2H-molybdenum(IV) telluride, K dopant on a Mo site
functional: HSE06
shortest K–Te bond length, q = 0: 2.98 Å
K off-site displacement, q = 0: 0.36 Å
shortest K–Te bond length, q = -1: 3.00 Å
K off-site displacement, q = -1: 0.12 Å
shortest K–Te bond length, q = -2: 3.01 Å
K off-site displacement, q = -2: 0.05 Å